Compound; Space group; Case; Theory; Result; experiment
LiGe2N3; Cmc2_1; -; r2SCAN; "ρ_calc 4.86 g/cm3; E_coh per atom 4.40 eV per atom"; -
BiNbTa2; P4/mmm; -; r2SCAN+rVV10; "ρ_calc 12.80 g/cm3; E_compound − E_competing phases 32 meV/atom; E_coh per atom 6.49 eV per atom; N(E_F) 0.80 per eV per atom"; -
Pt2Y2Gd3Ge; I-42m; -; r2SCAN; "ρ_calc 9.28 g/cm3; E_compound − E_competing phases 46 meV/atom; E_coh per atom 5.39 eV per atom; N(E_F) 0.65 per eV per atom"; -
BeNi5; Cmmm; -; r2SCAN; "ρ_calc 8.35 g/cm3; E_compound − E_competing phases 57 meV/atom; E_coh per atom 4.61 eV per atom; N(E_F) 0.87 per eV per atom"; -
SnLiBr3; R3c; -; r2SCAN+rVV10; "ρ_calc 4.22 g/cm3; E_compound − E_competing phases 25 meV/atom; E_coh per atom 3.08 eV per atom"; -
Gd3Y2Pt2Sb; I-42m; -; PBE; "ρ_calc 9.16 g/cm3; E_compound − E_competing phases 5 meV/atom; E_coh per atom 5.13 eV per atom; N(E_F) 0.93 per eV per atom"; -
YPt3B; P4mm; -; r2SCAN; "ρ_calc 14.39 g/cm3; E_coh per atom 6.46 eV per atom; N(E_F) 0.16 per eV per atom"; -
Ba3MgAl8; P4/mmm; -; r2SCAN; "ρ_calc 3.41 g/cm3; E_compound − E_competing phases 38 meV/atom; E_coh per atom 3.28 eV per atom; N(E_F) 0.43 per eV per atom"; -
delafossite AlCuO2; R-3m; -; r2SCAN+rVV10; "ρ_calc 5.18 g/cm3; E_compound − E_competing phases -23 meV/atom; E_coh per atom 5.72 eV per atom"; density 5.06 g/cm³ (delafossite)
Y5La4Ba; P-6m2; -; PBE; "ρ_calc 5.22 g/cm3; E_compound − E_competing phases 53 meV/atom; E_coh per atom 3.93 eV per atom; N(E_F) 1.68 per eV per atom"; -
Al3BO6; P2_1; -; r2SCAN; "ρ_calc 3.78 g/cm3; E_compound − E_competing phases 34 meV/atom; E_coh per atom 6.51 eV per atom"; -
MgPoO3; Pnma; -; r2SCAN; "ρ_calc 7.75 g/cm3; E_compound − E_competing phases -6 meV/atom; E_coh per atom 4.33 eV per atom"; -
Ta2BaO6; P-31m; -; r2SCAN; "ρ_calc 7.02 g/cm3; E_compound − E_competing phases 17 meV/atom; E_coh per atom 7.15 eV per atom"; Ta2BaO6 (hexagonal, P6/mmm): density 7.65 g/cm³ (experimental density)
Hg2AsCl2; C2/m; -; r2SCAN+rVV10; "ρ_calc 7.16 g/cm3; E_compound − E_competing phases -8 meV/atom; E_coh per atom 2.03 eV per atom"; -
LaNdThAl6; P6mm; -; r2SCAN; "ρ_calc 5.13 g/cm3; E_compound − E_competing phases 23 meV/atom; N(E_F) 0.48 per eV per atom"; -
GeTe; P63mc; -; r2SCAN+rVV10; "ρ_calc 5.69 g/cm3; E_coh per atom 3.28 eV per atom; N(E_F) 0.07 per eV per atom"; GeTe (R3m): density 6.19 g/cm³ (298 K), cohesive energy 589 kJ/mol (heats of formation)
Al2Ca3As4; C2/c; -; r2SCAN; "ρ_calc 3.61 g/cm3; E_compound − E_competing phases -23 meV/atom; E_coh per atom 3.92 eV per atom"; density 3.71 g/cm³ (X-ray density, X-ray diffraction)
TaBaN2; R-3m; -; PBE; "ρ_calc 9.87 g/cm3; E_coh per atom 6.00 eV per atom; N(E_F) 0.34 per eV per atom"; -
CrTaSi; Pnma; -; r2SCAN; "ρ_calc 10.03 g/cm3; E_compound − E_competing phases -14 meV/atom; E_coh per atom 5.82 eV per atom; N(E_F) 0.22 per eV per atom"; -
SnYI; Pmmn; -; r2SCAN+rVV10; "ρ_calc 4.89 g/cm3; E_compound − E_competing phases 252 meV/atom; E_coh per atom 3.98 eV per atom; N(E_F) 0.21 per eV per atom"; -
AlZn2Zr; Fm-3m; -; PBE; "ρ_calc 6.13 g/cm3; E_compound − E_competing phases 291 meV/atom; E_coh per atom 3.07 eV per atom; N(E_F) 0.69 per eV per atom"; -
3R-MoSe2; -; -; optB86b-vdW; "ρ_calc 6.85 g/cm3; E_compound − E_competing phases -267 meV/atom"; MoSe2 (hexagonal, P63/mmc): density 6.9 g/cm³ (298 K)
Zr2InKO6; P-1; -; r2SCAN+rVV10; "ρ_calc 4.50 g/cm3; E_coh per atom 6.20 eV per atom"; -
Th3YN5; P3m1; -; r2SCAN; "ρ_calc 9.03 g/cm3; E_compound − E_competing phases 84 meV/atom; E_coh per atom 6.87 eV per atom"; -
BiPb4TlPd2; Cc; -; r2SCAN+rVV10; "ρ_calc 11.75 g/cm3; E_compound − E_competing phases 19 meV/atom; E_coh per atom 3.43 eV per atom; N(E_F) 0.43 per eV per atom"; -
IrLa2Si; I4/mmm; without spin polarization; r2SCAN+rVV10; "ρ_calc 8.68 g/cm3; E_coh per atom 5.72 eV per atom; N(E_F) 0.59 per eV per atom"; -
hexagonal GdCl3; -; -; r2SCAN; "ρ_calc 4.46 g/cm3; E_compound − E_competing phases -806 meV/atom; E_coh per atom 4.58 eV per atom"; density 4.52 g/cm³ (hexagonal, 273 K)
ScPS; Cmce; -; r2SCAN; "ρ_calc 3.56 g/cm3; E_coh per atom 5.02 eV per atom; N(E_F) 0.00 per eV per atom"; -
Ir2USi2; P4/nmm; -; r2SCAN; "ρ_calc 13.45 g/cm3; E_coh per atom 6.77 eV per atom; N(E_F) 0.636 per eV per atom"; -
NdNiRuSb2; P4/nmm; -; r2SCAN; "ρ_calc 8.95 g/cm3; E_compound − E_competing phases 28 meV/atom; N(E_F) 0.50 per eV per atom"; -
PtTeIBr; P2_1/m; -; optB86b-vdW; "ρ_calc 7.95 g/cm3; E_compound − E_competing phases -22 meV/atom; N(E_F) 0.02 per eV per atom"; -
AlRu2La2; P2_1/c; -; r2SCAN; "ρ_calc 7.54 g/cm3; E_compound − E_competing phases 23 meV/atom; E_coh per atom 5.26 eV per atom; N(E_F) 0.52 per eV per atom"; -